Calculated properties

an O vacancy near the interface of amorphous HfO2 on amorphous InGaZn4O7, 1.8 Å into the amorphous InGaZn4O7 from interface 1, at a site bonded to 1 Ga + 1 In + 2 Zn by HSE (remark: one site in one model; shallow levels aren't counted; a lower structure may be missing) -> stable charge across the gap of amorphous InGaZn4O7 2 e
gallium substituting for aluminum near the interface of amorphous Al2O3 on amorphous InGaZn4O7, a-Al2O3 side, 5.2 Å from interface 1, site with 4 O nearest neighbors by HISS (remark: one site in one model; shallow levels aren't counted) -> stable charge across the gap of amorphous InGaZn4O7 0.00 e